Q: What does PBEsol on HSE06 geometries give for an O vacancy (charge 0; 1.4 Å into the amorphous SiO2 from the interface; nearest its centre are Si at 1.3 Å, Si at 1.4 Å and O at 2.4 Å) in a stack of SiO2/Si(001) interface (remark: atoms' shifts narrowly missed their lab check; one small model of the interface)?
A: The defect-induced Si 2p core-level binding-energy shift without final-state effects, for an individual atom 3.9 Å from the defect centre is 0.12 eV and the defect-induced Si 2p core-level binding-energy shift without final-state effects, for an individual atom 4.0 Å from the defect centre is 0.01 eV.